Compound  Space group  System  Functional  Result  observed
Co2Pd2Si  Cmmm, no. 65  -  r2SCAN  theoretical band-gap energy 0.00 eV  -
Hf2MoSe6  C2/m, no. 12  -  HSE06  mean density of states in a window of roughly ±0.2 eV centred on EF 0.117 states/eV per atom; spin polarisation of the electronic states near the Fermi level 88.19 %; largest atomic spin magnetic moment 1.791 μ_B  -
8H-silicon carbide  -  +3.6% shear deformation between [11-20] and [1-100]  CAM-B3LYP  theoretical smallest valence-to-conduction band gap at the same k-point 7.047 eV; median ħω of optical transitions 12.06 eV  unstrained SiC (3C, F-43m): smallest direct gap = 6.0 eV (298 K)
Sc6GeTe4S  C2/m, no. 12  -  r2SCAN  mean density of states in a window of roughly ±0.4 eV centred on EF 0.546 states/eV per atom  -
CsLiZrF6  P312  -1.5% biaxial strain in the (0001) plane  PBEsol  atomic volume 18.2 Å³ per atom  -
Fe5Zn  Cmmm  -  PBEsol  mean density of states in a window of roughly ±0.2 eV centred on EF 0.809 states/eV per atom; spin polarisation of the electronic states near the Fermi level -4.19 %; largest atomic spin magnetic moment 2.320 μ_B  -
C6H4F4Br2As2  P-1, no. 2  -  LDA  hole eff. mass (directional harmonic avg.) 1.480 m0  -
LaAuAl  P-6m2  -  r2SCAN  atomic volume 24.3 Å³ per atom  -